Calculated properties

Task: estimate the harmonic transition-state theory on optB88-vdW//rev-vdW-DF2 result for the reaction SiBr* + H* → HBr* + Si* on Si-terminated tetragonal MoSi2(112) (remark: the same calculation in rev-vdW-DF2 missed its lab check on barriers; the surface itself rearranges).
Answer: log10(k_f/s⁻¹) at 200 °C, per site at unit coverages -0.4, log10(k_f/s⁻¹) at 300 °C, per site at unit coverages 2.0 and log10(k_f/s⁻¹) at 400 °C, per site at unit coverages 3.6

Q: What does harmonic transition-state theory on rev-vdW-DF2 give for cyclopentadiene dehydrogenation (CpH* → (Cp)* + H*) on Si-terminated Mo3Si(110) (remark: this method missed its lab check on barriers)?
A: The log10 of the rate constant of the forward reaction in s⁻¹ at 200 °C is 6.5, the log10 of the rate constant of the forward reaction in s⁻¹ at 300 °C is 7.8, the log10 of the rate constant of the forward reaction in s⁻¹ at 400 °C is 8.8, the log10 of the reverse reaction rate per site in s⁻¹ at unit coverages and 300 °C is 9.5 and the base-10 logarithm of the reactive sticking coefficient at 300 °C is -0.1.